formula	symmetry	system	method	remark	surface energy [J m⁻²]
ZrTiO4	P-421m	(100) surface, 9.4 Å film	LDA+U	-	1.4
(101) AuCu8 surface	I4/mmm	9.9 Å thick film	r2SCAN+SOC	doubtful: it includes the strain energy of another functional's geometry	1.7
(110) CaLaS2 surface	P4/mmm	8.6 Å thick film	r2SCAN+SOC	-	0.6
SrPtAuAl5	Imm2	(100) surface, 8.2 Å film	DFT-r2SCAN	-	1.2
(010) HgZn2SSe2 surface	Cm	4.0 Å thick film	HISS	doubtful: it includes the strain energy of another functional's geometry	0.3
(100) TiNbAu surface	P4/nmm	8.3 Å thick film	rMS-RPBEl	doubtful: it includes the strain energy of another functional's geometry	2.1
(100) Cd2HgTe3 surface	Cmc21	13.8 Å thick film	r2SCAN+rVV10	-	0.3
(010) ytterbium(II) bromide surface	Pbcn	8.1 Å thick film	HSE12s	doubtful: it includes the strain energy of another functional's geometry	0.3
(001) Ca6Zn5Sn surface	Immm	7.7 Å thick film	PET-OMat-S (machine-learned potential)	-	0.6
(010) GaAlBAs3 surface	Cm	3.8 Å thick film	DFT-r2SCAN	-	0.6
FeIr2Rh	Pmm2	(110) surface, 6.5 Å film	DFT-PBEsol	not the ground state	2.5
(110) HfTa3Si2 surface	Fmm2	8.8 Å thick film	r2SCAN+SOC	doubtful: it includes the strain energy of another functional's geometry	2.5
(001) W2GeSi3 surface	P21/m	7.9 Å thick film	PET-OMAD-S (machine-learned potential)	-	2.5
(110) Sr3Zn3Ga surface	P-1	8.4 Å thick film	PET-MAD-S 1.6 (machine-learned potential)	-	0.7
RuRh4	I4/m	(001) surface, 7.5 Å film	SevenNet-0 (machine-learned potential)	-	1.9
(10-10) KYTe2 surface	R-3m	10.2 Å thick film	DFT (LDA)	doubtful: it includes the strain energy of another functional's geometry	0.9
(110) HfZr2Cu surface	P4/mmm	11.1 Å thick film	HISS	doubtful: it includes the strain energy of another functional's geometry	1.8
(11-20) Ni2AuSn4 surface	R-3m	8.4 Å thick film	DFT-r2SCAN	-	0.9
SrNi2Si2N	I4/mmm	(100) surface, 5.7 Å film	PET-OMat-S (machine-learned potential)	-	1.3
(11-20) Hf4InGaN2 surface	P-6m2	8.0 Å thick film	PET-MAD-S 1.6 (machine-learned potential)	-	2.0
(110) MgZrPdZn surface	F-43m	9.2 Å thick film	r2SCAN+SOC	-	1.5
(0001) Ca2Pd6Si surface	R-3m	15.1 Å thick film	DFT-r2SCAN	-	1.2
Ag4Zn	C2/m	(001) surface, 9.0 Å film	HSEsol	doubtful: it includes the strain energy of another functional's geometry	1.2
Sr2HfTe4	Pbam	(010) surface, 6.6 Å film	DFT-r2SCAN	-	0.5
(101) SrMnSb2 surface	P4/nmm	4.1 Å thick film	DFT (LDA)	not the ground state; doubtful: it includes the strain energy of another functional's geometry	0.8
(100) strontium arsenide surface	Immm	11.4 Å thick film	DFT-r2SCAN	-	0.8
(100) In2GaTe2Se surface	Imm2	8.4 Å thick film	PET-OMAD-S (machine-learned potential)	-	0.3
(100) WMo2O6 surface	P42/mnm	9.8 Å thick film	PET-MAD-S 1.6 (machine-learned potential)	-	1.3
(0001) Rh2Al3 surface	P-3m1	10.2 Å thick film	DFT-PBEsol	-	1.6
(110) LiCaCoH6 surface	F-43m	4.7 Å thick film	DFT-PBEsol	-	0.6
(100) Li2RaGeSe4 surface	I-42m	7.0 Å thick film	MS0	doubtful: it includes the strain energy of another functional's geometry	0.4
RbAgS3	C2/c	(001) surface, 14.0 Å film	DFT-PBEsol	-	0.1